crystal  case  theory  remark  Bader charge of Zn (ground state) [e]  Bader charge of Zn (with the core hole, counting its charge) [e]
bare non-crystalline InGaZnO4  surface Zn atom (bonded to 4 O; 1.7 Å below the adsorbate-free surface's top heavy atom) beside reacted ZnEt2 (split into C2H5Zn (on O) and C2H5 (on In)), at a coverage of 0.86/nm²  r2SCAN on r2SCAN+rVV10 geometries  one small patch, and a learned potential made the glass; other products may be lower  1.29  1.87